{"compound": "Pb3ZrTi2O9", "space_group": "Pm", "system": "+1.6% biaxial strain in the (010) plane, other dimensions held", "method": "PBE+U", "me* [m₀]": 0.35}
{"compound": "orthorhombic RuTeSe", "space_group": "Pmn2₁", "method": "r2SCAN", "Debye temperature from elastic wave velocities [K]": 374.9}
{"compound": "tetragonal ordered Zr₀.₇₅Hf₀.₂₅O₂", "space_group": "P4/mmm", "system": "at 6 GPa", "method": "r2SCAN+SOC", "me* [m₀]": 0.88}
{"compound": "orthorhombic BaCuF₄", "space_group": "Cmc2₁", "system": "-1.5% biaxial strain in the (001) plane", "method": "PBE", "d_max from Cu to its first coordination shell [Å]": 2.122, "εzz (z normal to the (001) plane) [%]": 1.798}
{"compound": "tetragonal NbWO₅", "space_group": "I4mm", "method": "rSCAN", "remark": "doubtful: it includes the strain energy of another functional's geometry", "ΔHf [eV atom⁻¹]": -2.41}
{"compound": "monoclinic ordered Sn₀.₄Ge₀.₆", "space_group": "Cm", "system": "+1.5% biaxial strain in the (001) plane", "method": "PBEsol", "mean density of states in a window of roughly ±0.2 eV centred on EF [states/eV per atom]": 0.062, "strain-induced change in total energy [meV atom⁻¹]": 3.614, "average in-plane normal stress (+ tensile, − compressive) [GPa]": 1.462}
{"compound": "monoclinic Rb₂Fe₃HfF₁₂", "space_group": "C2/m", "method": "r2SCAN", "net magnetization [μB per atom]": 0.22}
{"compound": "cubic TlNaTiF₆", "space_group": "F4̄3m", "method": "rSCAN", "remark": "doubtful: it includes the strain energy of another functional's geometry", "ΔHf [eV atom⁻¹]": -3.20}
{"compound": "monoclinic ordered In₀.₇₅Ga₀.₂₅N", "space_group": "Cm", "method": "MACE-MPA-0 (machine-learned potential)", "ΔHf [eV atom⁻¹]": -0.07}
{"compound": "monoclinic Ta₂Nb₂AsBi₃", "space_group": "C2", "system": "+1% biaxial strain in the (001) plane", "method": "LDA", "d_max from Bi to its first coordination shell [Å]": 2.920, "εzz (z normal to the (001) plane) [%]": -0.432}
{"compound": "trigonal In₂Ga₂SSe₃", "space_group": "P3m1", "system": "+1.5% biaxial strain in the (0001) plane", "method": "HSE06@PBE", "computed bandgap energy [eV]": 0.95}
{"compound": "Ge3N4", "space_group": "P31c", "method": "PBEsol", "volume per atom [Å3/atom]": 12.5}
{"compound": "anti-NiAs-type RhB", "method": "LAK", "volume per atom [Å3/atom]": 10.4}
{"compound": "rhombohedral ordered AlP₀.₅As₀.₅", "space_group": "R3m", "method": "PBE", "ρ [g/cm³]": 2.997, "mean nearest-neighbour distance [Å]": 2.410, "lattice constant a [Å]": 3.971, "lattice parameter c [Å]": 19.46, "mean distance between the aluminum site and the 4 closest atoms [Å]": 2.432}
{"compound": "monoclinic TiTaVSi₆", "space_group": "P2", "method": "revTPSS", "remark": "doubtful: it includes the strain energy of another functional's geometry", "ΔHf [eV atom⁻¹]": -0.66}
{"compound": "rhombohedral LiInTe₂", "space_group": "R3m", "method": "optB88-vdW", "volume per atom [Å3/atom]": 33.1}
{"compound": "cubic ordered Si₀.₆₂₅Ge₀.₃₇₅", "space_group": "P4̄3m", "system": "at 0.5 GPa", "method": "Tersoff (force field)", "frequency of the lowest Γ-point optical mode (negative values denote imaginary frequencies) [cm-1]": 178.6}
{"compound": "hexagonal SnZnS₂", "space_group": "P6̄m2", "method": "vdW-DF2", "reciprocal of the direction-averaged inverse hole effective mass [m₀]": 1.967}
{"compound": "orthorhombic ErMn₂Ga₂Al₈", "space_group": "Cmcm", "method": "PBE", "volume per atom [Å3/atom]": 15.9}
{"compound": "trigonal ordered ZnSe₀.₅Te₀.₅", "space_group": "P3m1", "method": "Stillinger-Weber (force field)", "remark": "without LO-TO splitting", "maximum zone-center phonon frequency (no LO-TO splitting) [cm-1]": 314}
{"compound": "YLuCl₆", "system": "two-dimensional structure, +3% biaxial strain in its plane", "method": "r2SCAN", "CBM depth below vacuum [eV]": 2.95}
{"compound": "GeSi2", "space_group": "Imm2", "method": "GW (G0W0@PBE)", "computed bandgap energy [eV]": 0.99}
{"compound": "monoclinic Pd₃PtGe₂Si₂", "space_group": "Pm", "method": "rSCAN", "remark": "doubtful: it includes the strain energy of another functional's geometry", "ΔHf [eV atom⁻¹]": -0.48}
{"compound": "zinc-blende HgSe", "space_group": "F-43m", "system": "+0.75% biaxial strain in the (001) plane", "method": "r2SCAN", "frequency of the lowest Γ-point optical mode (negative values denote imaginary frequencies) [cm-1]": 112.2}
{"compound": "HgCdSSe", "space_group": "Pmm2", "system": "on the lattice of HgZnSSe", "method": "LDA", "remark": "without LO-TO splitting", "maximum zone-center phonon frequency (no LO-TO splitting) [cm-1]": 318}
{"compound": "monoclinic ordered Sn₀.₂₅Ge₀.₆₂₅Si₀.₁₂₅", "space_group": "Pm", "system": "+4.5% uniaxial strain along [100]", "method": "HSE06", "remark": "doubtful: the step to a band edge, which was taken from another method's bands, may not hold here", "computed bandgap energy [eV]": 0.23}
{"compound": "SbB7N8", "space_group": "Amm2", "method": "vdW-DF2", "remark": "doubtful", "mean density of states in a window of roughly ±0.4 eV centred on EF [states/eV per atom]": 0.144}
{"compound": "ZnHF", "space_group": "F-43m", "method": "PBEsol", "frequency of the lowest Γ-point optical mode (negative values denote imaginary frequencies) [cm-1]": 175.9, "ε∞ (isotropic average)": 5.486, "orientationally averaged refractive index in the long-wavelength limit": 2.342, "birefringence n∥ − n⊥ relative to the optic axis": 0.000}
{"compound": "tetragonal ordered Hf₀.₅Ti₀.₅O₂", "space_group": "P4/nbm", "system": "-2.4% biaxial strain in the (001) plane, other dimensions held", "method": "SevenNet-0 (machine-learned potential)", "strain-induced change in total energy [meV atom⁻¹]": 20.14, "average in-plane normal stress (+ tensile, − compressive) [GPa]": -13.33}
{"compound": "monoclinic InGaAlN₃", "space_group": "Cc", "system": "-0.8% uniaxial strain along [010]", "method": "PBE", "d_max from Ga to its first coordination shell [Å]": 1.983, "average strain perpendicular to the loading direction [%]": 0.209}
{"compound": "CuPt-ordered GaP₀.₅As₀.₅", "method": "PBE", "remark": "without LO-TO splitting", "maximum zone-center phonon frequency (no LO-TO splitting) [cm-1]": 337}
{"compound": "trigonal In₂Ag₄Cl₅Br", "space_group": "P3m1", "system": "+2% biaxial strain in the (10-10) plane", "method": "GLLB-SC", "computed bandgap energy [eV]": 3.33}